| Compound | Space group | Functional | Result | experimental value |
|---|---|---|---|---|
| tetragonal Sc5IrAg4 | P4/mmm | DFT-r2SCAN | unscreened free-electron (Drude) plasma energy 4.92 eV; lowest bare plasma energy over all polarisations 4.32 eV; lowest bulk plasmon energy 11.45 eV; localized surface plasmon resonance quality factor −ε1/ε2 at 633 nm 0.39; solar absorptivity of the opaque material 41 %; visible light transmission (VLT) through a 10 nm film 52 % | - |
| monoclinic Ag7Al3 | Pm | DFT-r2SCAN | unscreened free-electron (Drude) plasma energy 6.87 eV; lowest bare plasma energy over all polarisations 6.00 eV; localized surface plasmon resonance quality factor −ε1/ε2 at 633 nm 1.2; solar absorptivity of the opaque material 22 %; visible light transmission (VLT) through a 10 nm film 27 %; hyperbolic spectral bandwidth Δ(ħω) 0.00 eV | - |
| hcp Pd | - | DFT-r2SCAN | unscreened free-electron (Drude) plasma energy 6.58 eV; lowest bulk plasmon energy 7.86 eV; localized surface plasmon resonance quality factor −ε1/ε2 at 633 nm 0.67; solar absorptivity of the opaque material 28 %; visible light transmission (VLT) through a 10 nm film 22 %; hyperbolic spectral bandwidth Δ(ħω) 0.00 eV | Pd (Fm-3m): plasma energy 5.67 eV (from infrared Drude fit, optical) |
| orthorhombic Ba3Ga2SnGe | Imm2 | DFT-r2SCAN | unscreened free-electron (Drude) plasma energy 2.09 eV; lowest bare plasma energy over all polarisations 0.75 eV; lowest bulk plasmon energy 10.38 eV; threshold photon energy ħω_ib for interband absorption 0.30 eV; solar absorptivity of the opaque material 58 %; visible light transmission (VLT) through a 10 nm film 27 % | - |
| DyNi4Au | F-43m | DFT-r2SCAN | unscreened free-electron (Drude) plasma energy 3.25 eV; lowest bulk plasmon energy 10.56 eV; localized surface plasmon resonance quality factor −ε1/ε2 at 633 nm 0.39; solar absorptivity of the opaque material 37 %; visible light transmission (VLT) through a 10 nm film 22 %; mean imaginary part of the interband dielectric function from 800 to 2500 nm 47 | - |
| orthorhombic BaSr5Ag6 | Cmmm | DFT-r2SCAN | unscreened free-electron (Drude) plasma energy 4.56 eV; lowest bulk plasmon energy 7.07 eV; solar absorptivity of the opaque material 41 %; visible light transmission (VLT) through a 10 nm film 41 %; hyperbolic spectral bandwidth Δ(ħω) 0.00 eV; mean imaginary part of the interband dielectric function from 800 to 2500 nm 5.5 | - |
| BaMg2CoH8 | P-3m1 | DFT-r2SCAN | unscreened free-electron (Drude) plasma energy 2.73 eV; lowest bulk plasmon energy 1.65 eV; transparency window width above the plasmon energy 0.00 eV; solar absorptivity of the opaque material 67 %; visible light transmission (VLT) through a 10 nm film 93 %; hyperbolic spectral bandwidth Δ(ħω) 0.08 eV | - |
| tetragonal VRh3Zn2 | P4/mmm | DFT-r2SCAN | unscreened free-electron (Drude) plasma energy 3.57 eV; lowest bulk plasmon energy 13.05 eV; solar absorptivity of the opaque material 41 %; visible light transmission (VLT) through a 10 nm film 14 %; mean imaginary part of the interband dielectric function from 800 to 2500 nm 40 | - |
| monoclinic CsTlPb | Cm | DFT-r2SCAN | unscreened free-electron (Drude) plasma energy 2.89 eV; lowest bare plasma energy over all polarisations 0.50 eV; lowest bulk plasmon energy 7.58 eV; solar absorptivity of the opaque material 56 %; visible light transmission (VLT) through a 10 nm film 37 %; hyperbolic spectral bandwidth Δ(ħω) 0.52 eV | - |
| Ni5SnP | P4/mmm | DFT-r2SCAN | unscreened free-electron (Drude) plasma energy 3.99 eV; lowest bare plasma energy over all polarisations 3.83 eV; lowest bulk plasmon energy 18.64 eV; localized surface plasmon resonance quality factor −ε1/ε2 at 633 nm 0.37; solar absorptivity of the opaque material 39 %; visible light transmission (VLT) through a 10 nm film 29 % | - |
| trigonal Sr3Mn2ScO9 | P-3m1 | r²SCAN+U | unscreened free-electron (Drude) plasma energy 1.68 eV; lowest bare plasma energy over all polarisations 1.46 eV; lowest bulk plasmon energy 0.94 eV; transparency window width above the plasmon energy 1.34 eV; solar absorptivity of the opaque material 80 %; visible light transmission (VLT) through a 10 nm film 81 % | - |
| Ga2Sn3 | R-3c | DFT-r2SCAN | unscreened free-electron (Drude) plasma energy 6.53 eV; lowest bare plasma energy over all polarisations 6.33 eV; lowest bulk plasmon energy 13.40 eV; localized surface plasmon resonance quality factor −ε1/ε2 at 633 nm 1.3; solar absorptivity of the opaque material 17 %; visible light transmission (VLT) through a 10 nm film 10 % | - |
| Ba2CuAuN | P4/mmm | r²SCAN+rVV10 | unscreened free-electron (Drude) plasma energy 3.89 eV; lowest bare plasma energy over all polarisations 3.52 eV; lowest bulk plasmon energy 2.68 eV; transparency window width above the plasmon energy 0.00 eV; localized surface plasmon resonance quality factor −ε1/ε2 at 633 nm 0.24; solar absorptivity of the opaque material 56 % | - |
| Y6As2TeS3 | C2/m | DFT-r2SCAN | unscreened free-electron (Drude) plasma energy 3.30 eV; lowest bare plasma energy over all polarisations 2.88 eV; lowest bulk plasmon energy 1.94 eV; transparency window width above the plasmon energy 0.00 eV; solar absorptivity of the opaque material 50 %; visible light transmission (VLT) through a 10 nm film 71 % | - |
| Ba2CaAu4Ga3 | P-4m2 | DFT-r2SCAN | unscreened free-electron (Drude) plasma energy 3.63 eV; lowest bare plasma energy over all polarisations 2.74 eV; lowest bulk plasmon energy 10.56 eV; localized surface plasmon resonance quality factor −ε1/ε2 at 633 nm 0.41; solar absorptivity of the opaque material 38 %; visible light transmission (VLT) through a 10 nm film 31 % | - |
| tetragonal HfTiAl2 | P4/mmm | DFT-r2SCAN | unscreened free-electron (Drude) plasma energy 5.13 eV; lowest bare plasma energy over all polarisations 4.72 eV; lowest bulk plasmon energy 17.06 eV; localized surface plasmon resonance quality factor −ε1/ε2 at 633 nm 0.02; solar absorptivity of the opaque material 43 %; visible light transmission (VLT) through a 10 nm film 28 % | - |